At the RPBE//r²SCAN+rVV10 level, the reaction O-H* + Al(OMe)3 → O-Al(OMe)2* + MeOH (first ligand exchange) on α-cristobalite SiO2(101) with 4.9 single silanols per nm² (1.63 nm² cell) (remark: not checked against measurements) shows a ΔE_ads of the pre-reaction complex (negative when bound) of -0.80 eV, a ΔE from infinitely separated reactants to infinitely separated products of -0.88 eV, a reaction energy ΔE at the best site sampled, with reactants and products at infinite separation of -1.01 eV, a relative energy of the adsorbed product state before desorption (separated reactants = 0) of -1.49 eV and a desorption energy of the gas-phase product of 0.61 eV.